| crystal | symmetry | case | theory | result | measured |
|---|---|---|---|---|---|
| sulfur | P3121 | - | DFT (r2SCAN) | calculated VBM–CBM gap 1.94 eV | S (Fddd): band gap 2.6 eV (300 K) |
| LaTiAl4 | P6/mmm | +3% uniaxial strain along [11-20] | DFT-PBEsol | lowest zone-center optical phonon frequency (negative if imaginary) 123.4 cm-1 | - |